With HSE06 without dispersion (on r2SCAN+D4's structures), we obtain for Nb2Te (P4/nmm) (scheme: MBD-FI, parts: layers) an E_exf (HSE06, no dispersion) of 1.5 meV/Å².

Calculations on double perovskite Ca₃TeO₆ with DFT (r2SCAN) yield an electronic part of the relative permittivity at the r²SCAN level of 3.44.